Simulation summary

1. 211 MAX phase Ta₂AlC, point defect Re_Al, 1/8 substitution: rVV10 density of states within about 0.4 eV of the Fermi energy 0.387 states/eV per atom
2. Mg-Pt-Pd compound Mg₂PtPd in Cmmm, point defect Au_Pt, dopant: Au, 12.5%: HSE06 density of states within about 0.4 eV of the Fermi energy 0.214 states/eV per atom